compound	case	functional	remark	result
hydroxylated α-phase Al2O3(0001) bearing 15.3 μ-OH per nm²	one impact of a neutral 25 eV Ar atom, normal incidence aimed 1.44 Å from H and 0.95 Å from O, the first 0.8 Å above the top and the second at the top, slab at 0 K, at F_max on the projectile	r²SCAN molecular dynamics	one trajectory, not a mean	F_projectile 18.3 eV/Å; projectile–nearest O distance 1.76 angstrom; depth of the projectile relative to the highest host atom (positive below, negative above) -1.16 angstrom
WSe2 (monolayer)	one impact of a neutral 15 eV Ar atom, θ = 0°, impact point 0.1 Å from the topmost atom, Se, trajectory 0.10 Å from top-level Se and 1.81 Å from W lying 1.7 Å beneath the top, T = 0 K, at the instant of maximum force on the projectile	r²SCAN molecular dynamics	one trajectory, not a mean	F_projectile 27.0 eV/Å; projectile–nearest Se distance 1.75 angstrom; depth of the projectile relative to the highest host atom (positive below, negative above) -1.62 angstrom; E_kin of the projectile 2.34 eV
reconstructed β-Si3N4(0001) without any termination	one impact of a neutral 15 eV Ar atom, incident along the normal, aimed at a point 0.1 Å from the highest Si atom, on a line that passes 0.10 Å from Si 0.6 Å below the top and 1.66 Å from N at the top, slab at 0 K, at the moment of the greatest force on the projectile	r²SCAN molecular dynamics	one trajectory, not a mean	F_projectile 28.8 eV/Å; projectile–nearest Si distance 1.62 angstrom; depth of the projectile relative to the highest host atom (positive below, negative above) -0.89 angstrom; E_kin of the projectile 3.75 eV
Si(100)-(2×1), with one Br on each dimer atom	one impact of a neutral 25 eV Ne atom, incident along the normal, aimed at a point 0.1 Å from the highest Si atom, on a line that passes 0.77 Å from Br 2.1 Å above the top and 0.10 Å from Si at the top, slab at 0 K, at the moment of the greatest force on the projectile	r²SCAN molecular dynamics	one trajectory, not a mean	F_projectile 42.5 eV/Å; projectile–nearest Br distance 1.40 angstrom; depth of the projectile relative to the highest host atom (positive below, negative above) -3.09 angstrom; E_kin of the projectile 8.07 eV
fluorinated (-111) facet of m-HfO2 carrying 18.3 F per nm²	one impact of a neutral 50 eV Ar atom, incidence normal to the surface, impact site 0.1 Å from the uppermost Hf atom, passing 0.54 Å from F sitting 1.8 Å above the top and 0.10 Å from Hf sitting at the top, target at 0 K, taken at the strongest force on the projectile	r²SCAN molecular dynamics	one trajectory, not a mean	F_projectile 45.4 eV/Å; projectile–nearest F distance 1.38 angstrom; depth of the projectile relative to the highest host atom (positive below, negative above) -2.64 angstrom
bare amorphous InGaZnO4	one impact of a neutral 35 eV Ar atom, incidence angle 0° from the normal, aiming point displaced 0.1 Å from the centre of the widest gap between the outermost atoms, closest approach of the incident line 1.13 Å to O 1.8 Å down and 1.83 Å to Zn 2.4 Å down from the top, substrate temperature 0 K, at the moment of largest force on the projectile	r²SCAN molecular dynamics	one trajectory, not a mean; a learned potential made the glass	F_projectile 27.9 eV/Å; projectile–nearest In distance 1.79 angstrom; depth of the projectile relative to the highest host atom (positive below, negative above) 3.50 angstrom; E_kin of the projectile 1.21 eV